DFT results

| crystal | system | theory | remark | result |
|---|---|---|---|---|
| clean Pt(111) | one impact of a neutral 14.3 eV Xe atom, projectile launched 45° from the normal, aimed to miss one top-layer platinum atom by 1.31 Å and another by 1.61 Å, 0 K substrate, taken when the projectile feels the strongest force | r2SCAN molecular dynamics | one trajectory, not a mean | force on the projectile 17.2 eV/Å; distance from the projectile to the nearest Pt atom 2.08 Å; depth of the projectile (below the host's highest atom, negative above it) -1.55 Å; kinetic energy of the projectile 7.25 eV |
| Si(100)-(2×1), with one Br on each dimer atom | one impact of a neutral 50 eV Ar atom, incident along the normal, on a line that passes 0.53 Å from Si 2.5 Å below the top and 1.39 Å from Si 3.8 Å below the top, slab at 0 K, at the moment of the greatest force on the projectile | r2SCAN molecular dynamics | one trajectory, not a mean | force on the projectile 70.4 eV/Å; distance from the projectile to the nearest Si atom 1.38 Å; kinetic energy of the projectile 16.21 eV |